- F/NH-terminated amorphous Si3N4 (4.3 F nm⁻², 4.3 NH nm⁻²), tetrakis(dimethylamido)hafnium adsorbed, in-plane cell area 1.16 nm²: transition-state theory on rev-vdW-DF2//r2SCAN+rVV10 (remark: not checked against measurements; one patch of a glass that a learned potential made; the slab has a lower form) Arrhenius activation energy of molecular desorption at 250 °C 1.03 eV, log10 of the rate coefficient for molecular desorption in s⁻¹ at 150 °C 9.7, log10 of the rate coefficient for molecular desorption in s⁻¹ at 250 °C 12.0
- amorphous SiO2 with 4.1×10¹⁴ OH/cm², RuO4 adsorbed on a full inhibitor layer of butanoic acid (bound by nPrCOOH + OH* → C4H7O2* + H2O; 3.4 per nm²), less one molecule per cell,, in-plane cell area 1.45 nm²: transition-state theory on r2SCAN+rVV10 (remark: not checked against measurements; one patch of a glass that a learned potential made; the slab has a lower form; with estimated vibrations) Arrhenius activation energy of molecular desorption at 250 °C 0.47 eV, log10 of the prefactor of molecular desorption in s⁻¹ at 250 °C 15.4, log10 of the rate coefficient for molecular desorption in s⁻¹ at 150 °C 9.8, log10 of the rate coefficient for molecular desorption in s⁻¹ at 250 °C 10.9, log10 of the rate coefficient for molecular desorption in s⁻¹ at 350 °C 11.6
- clean (110) surface of tungsten, bis(ethylcyclopentadienyl)ruthenium adsorbed on a full inhibitor layer of acetylacetone (enol) (bound by Hacac → C5H7O2* + ½ H2; 2.7 per nm²), in-plane cell area 1.48 nm²: transition-state theory on rev-vdW-DF2//r2SCAN+rVV10 (remark: not checked against measurements; with estimated vibrations) Arrhenius activation energy of molecular desorption at 250 °C 0.56 eV, log10 of the rate coefficient for molecular desorption in s⁻¹ at 150 °C 11.6, log10 of the rate coefficient for molecular desorption in s⁻¹ at 250 °C 12.9